Computed values

formula, system, functional, remark, result
gaseous OsOF3, name: trifluorooxoosmium, binary-encounter-Bethe (BEB) theory on G0W0 levels//ωB97X-D3(BJ), not checked against measurements, total electron-impact ionization cross section Q_ion(12 eV) 0.0512 Å²; total electron-impact ionization cross section Q_ion(15 eV) 0.351 Å²; total electron-impact ionization cross section Q_ion(20 eV) 1.84 Å²; total electron-impact ionization cross section Q_ion(30 eV) 4.79 Å²; total electron-impact ionization cross section Q_ion(50 eV) 7.83 Å²; total electron-impact ionization cross section Q_ion(70 eV) 9.04 Å²
gaseous TiCl4(CO), name: carbonyltetrachlorotitanium, binary-encounter-Bethe (BEB) theory on G0W0 levels//ωB97X-D3(BJ), not checked against measurements, total electron-impact ionization cross section Q_ion(12 eV) 0.101 Å²; total electron-impact ionization cross section Q_ion(15 eV) 2.35 Å²; total electron-impact ionization cross section Q_ion(20 eV) 6.98 Å²; total electron-impact ionization cross section Q_ion(30 eV) 13.3 Å²; total electron-impact ionization cross section Q_ion(50 eV) 18.4 Å²; total electron-impact ionization cross section Q_ion(70 eV) 19.5 Å²
gaseous ZrF4(thf), name: tetrafluoro(tetrahydrofuran)zirconium, binary-encounter-Bethe (BEB) theory on G0W0 levels//ωB97X-D3(BJ), not checked against measurements, total electron-impact ionization cross section Q_ion(12 eV) 0.0285 Å²; total electron-impact ionization cross section Q_ion(15 eV) 0.731 Å²; total electron-impact ionization cross section Q_ion(20 eV) 4.42 Å²; total electron-impact ionization cross section Q_ion(30 eV) 10.8 Å²; total electron-impact ionization cross section Q_ion(50 eV) 17.1 Å²; total electron-impact ionization cross section Q_ion(70 eV) 19.4 Å²
gaseous Mn(O2CH)2, name: bis(formato)manganese, binary-encounter-Bethe (BEB) theory on Hartree-Fock orbitals with an ωB97M-V threshold, not checked against measurements, total electron-impact ionization cross section Q_ion(12 eV) 0.0907 Å²; total electron-impact ionization cross section Q_ion(15 eV) 0.675 Å²; total electron-impact ionization cross section Q_ion(20 eV) 2.37 Å²
gaseous IO2, name: iodine dioxide, binary-encounter-Bethe (BEB) theory on Hartree-Fock orbitals with an ωB97M-V threshold, not checked against measurements; its ionization threshold is unsure, total electron-impact ionization cross section Q_ion(12 eV) 0.165 Å²; total electron-impact ionization cross section Q_ion(15 eV) 0.646 Å²
gaseous InCl3(NH3), name: amminetrichloroindium, binary-encounter-Bethe (BEB) theory on G0W0 levels//ωB97X-D3(BJ), not checked against measurements, total electron-impact ionization cross section Q_ion(12 eV) 0.362 Å²; total electron-impact ionization cross section Q_ion(15 eV) 2.88 Å²; total electron-impact ionization cross section Q_ion(20 eV) 6.84 Å²; total electron-impact ionization cross section Q_ion(30 eV) 12.2 Å²; total electron-impact ionization cross section Q_ion(50 eV) 16.5 Å²; total electron-impact ionization cross section Q_ion(70 eV) 17.4 Å²
gaseous NbF5(NMe3), name: pentafluoro(trimethylamine)niobium, binary-encounter-Bethe (BEB) theory on G0W0 levels//ωB97X-D3(BJ), not checked against measurements, total electron-impact ionization cross section Q_ion(12 eV) 0.0339 Å²; total electron-impact ionization cross section Q_ion(15 eV) 0.535 Å²; total electron-impact ionization cross section Q_ion(20 eV) 4.07 Å²; total electron-impact ionization cross section Q_ion(30 eV) 10.5 Å²; total electron-impact ionization cross section Q_ion(50 eV) 17.0 Å²; total electron-impact ionization cross section Q_ion(70 eV) 19.4 Å²
gaseous RhH2F, name: fluorodihydridorhodium, binary-encounter-Bethe (BEB) theory on G0W0 levels//ωB97X-D3(BJ), "not checked against measurements; a species has a lower, rearranged form", total electron-impact ionization cross section Q_ion(12 eV) 0.351 Å²; total electron-impact ionization cross section Q_ion(15 eV) 1.27 Å²; total electron-impact ionization cross section Q_ion(20 eV) 3.17 Å²; total electron-impact ionization cross section Q_ion(30 eV) 5.61 Å²; total electron-impact ionization cross section Q_ion(50 eV) 7.65 Å²; total electron-impact ionization cross section Q_ion(70 eV) 8.26 Å²
gaseous SnF3I, name: trifluoroiodotin, binary-encounter-Bethe (BEB) theory on G0W0 levels//ωB97X-D3(BJ), not checked against measurements, total electron-impact ionization cross section Q_ion(12 eV) 0.128 Å²; total electron-impact ionization cross section Q_ion(15 eV) 1.03 Å²; total electron-impact ionization cross section Q_ion(20 eV) 3.35 Å²; total electron-impact ionization cross section Q_ion(30 eV) 6.85 Å²; total electron-impact ionization cross section Q_ion(50 eV) 9.87 Å²; total electron-impact ionization cross section Q_ion(70 eV) 10.7 Å²
gaseous SnF4(py), name: tetrafluoro(pyridine)tin, binary-encounter-Bethe (BEB) theory on G0W0 levels//ωB97X-D3(BJ), not checked against measurements, total electron-impact ionization cross section Q_ion(12 eV) 0.0977 Å²; total electron-impact ionization cross section Q_ion(15 eV) 1.00 Å²; total electron-impact ionization cross section Q_ion(20 eV) 4.56 Å²; total electron-impact ionization cross section Q_ion(30 eV) 10.8 Å²; total electron-impact ionization cross section Q_ion(50 eV) 17.0 Å²; total electron-impact ionization cross section Q_ion(70 eV) 19.1 Å²
gaseous PtF2, name: platinum difluoride, binary-encounter-Bethe (BEB) theory on G0W0 levels//ωB97X-D3(BJ), not checked against measurements, total electron-impact ionization cross section Q_ion(12 eV) 0.0454 Å²; total electron-impact ionization cross section Q_ion(15 eV) 0.626 Å²; total electron-impact ionization cross section Q_ion(20 eV) 2.14 Å²; total electron-impact ionization cross section Q_ion(30 eV) 4.59 Å²; total electron-impact ionization cross section Q_ion(50 eV) 6.88 Å²; total electron-impact ionization cross section Q_ion(70 eV) 7.68 Å²